Computed values

At the r²SCAN+D3(BJ) level, a freestanding sheet of SbS₂ [C2/m, monoclinic] (2 layers) (remark: doubtful) shows an ionization potential of 5.3 eV.